Simulation summary

Cs2NaMnF6 (C2/m)
functional: r2SCAN+U shifted to the HSE06 gap
long-wavelength refractive index: 1.51
high-frequency dielectric constant ε∞: 2.29
real refractive index (589 nm): 1.52
birefringence in the long-wavelength limit: 0.032
Δn at 589 nm: 0.035
Abbe value: 69

C₂H₆NI₂ (P1̄)
functional: r2SCAN+rVV10 shifted to the HSE06 gap
long-wavelength refractive index: 2.16
high-frequency dielectric constant ε∞: 4.68
real refractive index (589 nm): 2.49
birefringence in the long-wavelength limit: 1.021
Δn at 589 nm: 1.679
lowest photon energy with direct absorption coefficient α_dir ≥ 1 μm⁻¹: 2.63 eV

KLiWBr6 (P-31c)
functional: r2SCAN+U+rVV10 shifted to the HSE06 gap
long-wavelength refractive index: 2.01
high-frequency dielectric constant ε∞: 4.03
real refractive index (589 nm): 2.11
birefringence in the long-wavelength limit: 0.037
Δn at 589 nm: 0.092
lowest photon energy with direct absorption coefficient α_dir ≥ 1 μm⁻¹: 1.30 eV

UBeSrN₃ (P2₁/m)
functional: r2SCAN shifted to the HSE06 gap
long-wavelength refractive index: 2.37
high-frequency dielectric constant ε∞: 5.60
real refractive index (589 nm): 2.48
birefringence in the long-wavelength limit: 0.263
Δn at 589 nm: 0.302
Abbe value: 13

TaBr₂Cl₂ (Immm)
functional: r2SCAN+rVV10 shifted to the HSE06 gap
long-wavelength refractive index: 2.22
high-frequency dielectric constant ε∞: 4.93
real refractive index (589 nm): 2.37
birefringence in the long-wavelength limit: 0.270
Δn at 589 nm: 0.382
lowest photon energy with direct absorption coefficient α_dir ≥ 1 μm⁻¹: 2.78 eV

Sr5As3H (P63/mcm)
functional: r2SCAN+rVV10 shifted to the HSE06 gap
long-wavelength refractive index: 2.79
high-frequency dielectric constant ε∞: 7.80
real refractive index (589 nm): 3.30
birefringence in the long-wavelength limit: 0.035
Δn at 589 nm: 0.276
lowest photon energy with direct absorption coefficient α_dir ≥ 1 μm⁻¹: 1.77 eV

C₄H₁₂N₄O₆ (C2/c)
functional: r2SCAN+rVV10 shifted to the HSE06 gap
long-wavelength refractive index: 1.59
high-frequency dielectric constant ε∞: 2.54
real refractive index (589 nm): 1.61
birefringence in the long-wavelength limit: 0.191
Δn at 589 nm: 0.205
Abbe value: 52

cubic Ho₂O₃
functional: r2SCAN shifted to the HSE06 gap
remark: 4f levels left out
long-wavelength refractive index: 1.89
high-frequency dielectric constant ε∞: 3.59
real refractive index (589 nm): 1.92
Abbe value: 46
lowest photon energy with direct absorption coefficient α_dir ≥ 1 μm⁻¹: 5.55 eV
calculated offset of the absorption onset above the band gap: 0.02 eV
expt.: refractive index 1.963 (C, at 589 nm); Ho2O3 (Ia-3): electronic permittivity 3.56 (optical region, evaporated thin film)

C₁₀H₁₂ClCuNO₄ (P1̄)
functional: r2SCAN+rVV10 shifted to the HSE06 gap
long-wavelength refractive index: 1.65
high-frequency dielectric constant ε∞: 2.72
real refractive index (589 nm): 1.67
birefringence in the long-wavelength limit: 0.135
Δn at 589 nm: 0.143
Abbe value: 45

UYSr₂S₆ (P2₁/c)
functional: r2SCAN+rVV10 shifted to the HSE06 gap
long-wavelength refractive index: 2.35
high-frequency dielectric constant ε∞: 5.54
real refractive index (589 nm): 2.50
birefringence in the long-wavelength limit: 0.026
Δn at 589 nm: 0.032
lowest photon energy with direct absorption coefficient α_dir ≥ 1 μm⁻¹: 3.23 eV

AlGaCu₂Sr₂O₇ (Ima2)
functional: r2SCAN shifted to the HSE06 gap
long-wavelength refractive index: 2.02
high-frequency dielectric constant ε∞: 4.06
real refractive index (589 nm): 2.11
birefringence in the long-wavelength limit: 0.266
Δn at 589 nm: 0.366
Abbe value: 12

TlBr₃ (R3̄)
functional: r2SCAN+rVV10 shifted to the HSE06 gap
long-wavelength refractive index: 2.25
high-frequency dielectric constant ε∞: 5.06
real refractive index (589 nm): 2.47
birefringence in the long-wavelength limit: 0.004
Δn at 589 nm: 0.037
lowest photon energy with direct absorption coefficient α_dir ≥ 1 μm⁻¹: 2.56 eV

SnCr₂ZnO₆ (R3)
functional: r2SCAN+U shifted to the HSE06 gap
long-wavelength refractive index: 2.10
high-frequency dielectric constant ε∞: 4.39
real refractive index (589 nm): 2.15
birefringence in the long-wavelength limit: 0.018
Δn at 589 nm: 0.017
Abbe value: 29

half-Heusler CoTiSb
functional: r2SCAN shifted to the HSE06 gap
long-wavelength refractive index: 4.07
high-frequency dielectric constant ε∞: 16.6
real refractive index (589 nm): 5.42
lowest photon energy with direct absorption coefficient α_dir ≥ 1 μm⁻¹: 2.40 eV
calculated offset of the absorption onset above the band gap: 0.99 eV
lowest photon energy with direct absorption coefficient α_dir ≥ 10 μm⁻¹: 2.40 eV

YPTeSe3 (P-1)
functional: r2SCAN+rVV10 shifted to the HSE06 gap
long-wavelength refractive index: 2.75
high-frequency dielectric constant ε∞: 7.58
real refractive index (589 nm): 3.10
birefringence in the long-wavelength limit: 0.183
Δn at 589 nm: 0.257
lowest photon energy with direct absorption coefficient α_dir ≥ 1 μm⁻¹: 2.11 eV

Sc₂LiCl₆ (R3)
functional: r2SCAN shifted to the HSE06 gap
long-wavelength refractive index: 1.98
high-frequency dielectric constant ε∞: 3.91
real refractive index (589 nm): 2.37
birefringence in the long-wavelength limit: 0.422
Δn at 589 nm: 1.244
lowest photon energy with direct absorption coefficient α_dir ≥ 1 μm⁻¹: 1.78 eV

PaBeKS₄ (P2₁/m)
functional: r2SCAN shifted to the HSE06 gap
long-wavelength refractive index: 2.54
high-frequency dielectric constant ε∞: 6.46
real refractive index (589 nm): 3.11
birefringence in the long-wavelength limit: 0.274
Δn at 589 nm: 1.080
lowest photon energy with direct absorption coefficient α_dir ≥ 1 μm⁻¹: 1.93 eV

C₁₇H₁₅BrO₃S (P1̄)
functional: r2SCAN+rVV10 shifted to the HSE06 gap
long-wavelength refractive index: 1.81
high-frequency dielectric constant ε∞: 3.29
real refractive index (589 nm): 1.87
birefringence in the long-wavelength limit: 0.269
Δn at 589 nm: 0.305
Abbe value: 21

MgSc2Br6 (C2/m)
functional: r2SCAN+rVV10 shifted to the HSE06 gap
long-wavelength refractive index: 2.60
high-frequency dielectric constant ε∞: 6.73
real refractive index (589 nm): 2.27
birefringence in the long-wavelength limit: 1.202
Δn at 589 nm: 0.629
lowest photon energy with direct absorption coefficient α_dir ≥ 1 μm⁻¹: 0.94 eV

YHTe (P-6m2)
functional: r2SCAN shifted to the HSE06 gap
long-wavelength refractive index: 3.00
high-frequency dielectric constant ε∞: 8.99
real refractive index (589 nm): 3.40
birefringence in the long-wavelength limit: 0.156
Δn at 589 nm: 0.140
lowest photon energy with direct absorption coefficient α_dir ≥ 1 μm⁻¹: 2.26 eV

PdCuAgF₆ (P4₂nm)
functional: r2SCAN shifted to the HSE06 gap
long-wavelength refractive index: 4.63
high-frequency dielectric constant ε∞: 21.4
real refractive index (589 nm): 1.40
birefringence in the long-wavelength limit: 1.852
Δn at 589 nm: 0.102
lowest photon energy with direct absorption coefficient α_dir ≥ 1 μm⁻¹: 0.47 eV

VCrTlCl₆ (P3̄1c)
functional: r2SCAN+U+rVV10 shifted to the HSE06 gap
long-wavelength refractive index: 1.96
high-frequency dielectric constant ε∞: 3.84
real refractive index (589 nm): 1.91
birefringence in the long-wavelength limit: 0.041
Δn at 589 nm: 0.280
lowest photon energy with direct absorption coefficient α_dir ≥ 1 μm⁻¹: 1.85 eV

Rb₂BrF₆ (C2/m)
functional: r2SCAN shifted to the HSE06 gap
long-wavelength refractive index: 1.77
high-frequency dielectric constant ε∞: 3.13
real refractive index (589 nm): 1.93
birefringence in the long-wavelength limit: 0.305
Δn at 589 nm: 0.603
lowest photon energy with direct absorption coefficient α_dir ≥ 1 μm⁻¹: 2.35 eV

C₉H₁₄AgN₅S₃ (P6₃/m)
functional: r2SCAN+rVV10 shifted to the HSE06 gap
long-wavelength refractive index: 1.89
high-frequency dielectric constant ε∞: 3.57
real refractive index (589 nm): 1.94
birefringence in the long-wavelength limit: 0.212
Δn at 589 nm: 0.238
Abbe value: 27